NiAs-type SnCu (101̄0), 10.7 Å film
functional: PBEsol
surface energy σ: 0.95 J/m^2

ordered PbSe₀.₂Te₀.₈ (112̄0) in R3̄m, 4.5 Å film
functional: MACE-MPA-0 (machine-learned potential)
surface energy σ: 0.15 J/m^2

ordered Ga₀.₅Al₀.₅Sb (112̄0) in P3m1, 8.8 Å film
functional: SevenNet-l3i5 (machine-learned potential)
surface energy σ: 0.42 J/m^2

InGaAl2N4 in I-4, (100) surface, 11.5 Å film
functional: rVV10
remark: doubtful: it includes the strain energy of another functional's geometry
surface energy σ: 2.67 J/m^2